Computed values

At the ωB97X-D3(BJ) level, IrCl3 + SiH2Cl2 → Ir(SiHCl2)Cl2 + HCl (silylation, gas phase) shows a Ir-Si distance (new bond in the first product) of 2.31 Å, a Ir-Si Mayer bond order (new bond in the first product) of 1.01, a Hirshfeld charge on the Ir in the first product of 0.17 e, a H-Cl distance (new bond in the second product) of 1.28 Å and a H-Cl Mayer bond order (new bond in the second product) of 0.99.